A (100)-oriented surface of HfNTi (No. 65) (13.9 Å film) was studied in PBEsol, where its work function equals 3.6 eV.

Within PBEsol, a neutral O self-interstitial in CsO2Rb (No. 44) (32-atom cell) is found to have a largest displacement of a host atom of 0.823 Å.

Measurements on CuInSe2 (I-42d) find a bulk modulus of 75 GPa. Within LDA, chalcopyrite CuInSe2 (I-42d) is found to have a B_0 of 68 GPa.

Within HSE06, a (001) slab of InN3Sc2 (about 10 Å thick ({110} on the underlying cubic axes)) is found to have a valence band maximum below the vacuum level of 4.2 eV.